Relaxed structures from a DFT study of the gas-phase protolysis Ru(dmpd)2 + N2H4 → Ru(NH2NH)(dmpd) + Hdmpd; Hdmpd: 2,4-dimethyl-1,3-pentadiene, dmpd: 2,4-dimethylpentadienyl

They can include metastable forms and fragments. Learned potentials proposed many of the starting structures.

The products' complex (14 C, 26 H, 2 N and 1 Ru atoms, singlet), relaxed in ωB97X-D3(BJ):
43
pbc="F F F"
Ru -0.362 -0.216 -0.212
C 0.827 -2.099 2.147
H 1.674 -2.769 2.363
H 0.474 -1.696 3.107
C 1.288 -0.99 1.214
C 2.639 -1.264 0.585
H 3.386 -1.498 1.363
H 3.009 -0.411 0.004
H 2.587 -2.135 -0.087
C 0.933 0.359 1.431
H 1.655 1.158 1.227
C -0.41 0.764 1.734
C -1.47 -0.181 1.645
H -2.483 0.236 1.682
H -1.391 -1.208 1.994
C -0.668 2.225 2.013
H -0.453 2.421 3.077
H -0.022 2.887 1.416
H -1.718 2.492 1.84
C 0.703 -0.52 -2.116
H -0.023 -0.869 -2.849
H 1.654 -1.061 -2.151
C 0.809 0.852 -1.767
C 2.157 1.528 -1.649
H 2.218 2.21 -0.787
H 2.972 0.797 -1.589
H 2.325 2.125 -2.561
C -0.329 1.651 -1.437
H -0.118 2.668 -1.093
C -1.677 1.209 -1.297
C -2.049 -0.13 -1.575
H -3.036 -0.427 -1.204
H -1.759 -0.629 -2.497
C -2.692 2.161 -0.712
H -3.358 2.505 -1.52
H -3.32 1.653 0.034
H -2.23 3.044 -0.252
N -0.088 -3.226 -0.787
H 0.664 -3.488 -0.158
H 0.36 -2.844 -1.615
N -0.886 -2.251 -0.121
H -1.802 -2.348 -0.536
H 0.007 -2.686 1.698
